With DFT (r2SCAN), we obtain for BeNi$_{2}$Si$_{2}$ (#164) an E$_{form}$ of -0.47 eV atom⁻¹. Calculations on Th3IrGa2Al3 (P-62m) with DFT (r2SCAN) yield an E$_{form}$ of -0.75 eV atom⁻¹. With DFT (r2SCAN), we obtain for BaSm2O4 (Pnma) an E$_{form}$ of -3.48 eV atom⁻¹. Calculations on PbMgLi$_{2}$ (#216) with DFT (PBEsol) yield an E$_{form}$ of -0.29 eV atom⁻¹. With DFT (r2SCAN), we obtain for YP2O6F (I-42d) an E$_{form}$ of -2.97 eV atom⁻¹. Calculations on CdCaF$_{4}$ (#166) with DFT (r2SCAN) yield an E$_{form}$ of -3.37 eV atom⁻¹. In the lab, Al2O3 (rhombohedral, R-3c) shows a formation enthalpy of -1675.7 kJ/mol (298 K). Calculations on Al2O3 (Cmc21) with hybrid DFT (HSE06) yield an E$_{form}$ of -3.08 eV atom⁻¹. Calculations on ZnNa$_{2}$S$_{2}$ (#72) with DFT (r2SCAN) yield an E$_{form}$ of -1.17 eV atom⁻¹. Calculations on NiTa$_{4}$Si (#124) with DFT (r2SCAN) yield an E$_{form}$ of -0.44 eV atom⁻¹. Calculations on ZrCuSiAs-type ZnLaAsO with DFT (r2SCAN) yield an E$_{form}$ of -2.09 eV atom⁻¹. With HSE06+D3, we obtain for In3Se2Cl5 (P3) an E$_{form}$ of -1.08 eV atom⁻¹. Calculations on CuSiPS (#31) with DFT (r2SCAN) yield an E$_{form}$ of -0.42 eV atom⁻¹. With optB86b-vdW, we obtain for CuBa$_{2}$O$_{2}$Br (#166) an E$_{form}$ of -2.18 eV atom⁻¹. With r2SCAN+rVV10, we obtain for AuBaLi$_{8}$ (#164) an E$_{form}$ of -0.08 eV atom⁻¹. Calculations on NaSrHg2Sn2 (P-6m2) with DFT (r2SCAN) yield an E$_{form}$ of -0.44 eV atom⁻¹. With DFT (r2SCAN), we obtain for CoFeO4 (Cmmm) an E$_{form}$ of -1.24 eV atom⁻¹. Calculations on As$_{8}$O$_{11}$ (#1) with DFT (r2SCAN) yield an E$_{form}$ of -1.18 eV atom⁻¹. With DFT (r2SCAN), we obtain for Mo$_{6}$AgSe$_{2}$S$_{6}$ (#148) an E$_{form}$ of -0.69 eV atom⁻¹. Calculations on Cu$_{2}$BaKP$_{2}$ (#164) with r2SCAN+rVV10 yield an E$_{form}$ of -0.62 eV atom⁻¹. Calculations on HfMgN$_{2}$ (#166) with DFT (r2SCAN) yield an E$_{form}$ of -1.67 eV atom⁻¹. With DFT (r2SCAN), we obtain for Al$_{2}$TlKTe$_{4}$ (#82) an E$_{form}$ of -0.71 eV atom⁻¹. With DFT (r2SCAN), we obtain for RbTaF6 (R-3) an E$_{form}$ of -3.51 eV atom⁻¹. Calculations on ZrMoGa (I4/mmm) with DFT (r2SCAN) yield an E$_{form}$ of -0.46 eV atom⁻¹. Calculations on AlZnRbP$_{2}$ (#156) with DFT (r2SCAN) yield an E$_{form}$ of -0.64 eV atom⁻¹. With DFT (r2SCAN), we obtain for cubic rubidium hexafluorogermanate an E$_{form}$ of -3.00 eV atom⁻¹. Calculations on ThK$_{2}$Sb$_{2}$ (#164) with r2SCAN+rVV10 yield an E$_{form}$ of -0.73 eV atom⁻¹. Calculations on KGeBrF$_{2}$ (#11) with r2SCAN+rVV10 yield an E$_{form}$ of -2.15 eV atom⁻¹. Calculations on ZnGa3 (Pm-3m) with DFT (r2SCAN) yield an E$_{form}$ of 0.13 eV atom⁻¹. Calculations on PtRh$_{2}$ (#62) with DFT (r2SCAN) yield an E$_{form}$ of -0.02 eV atom⁻¹. Calculations on Fe$_{2}$BaN$_{2}$ (#72) with DFT (PBEsol) yield an E$_{form}$ of -0.47 eV atom⁻¹. Calculations on TcH (#225) with DFT (r2SCAN) yield an E$_{form}$ of 0.00 eV atom⁻¹. With r2SCAN+rVV10, we obtain for ordered Mg$_{0.5}$Zn$_{0.5}$Te (#31) an E$_{form}$ of -0.77 eV atom⁻¹.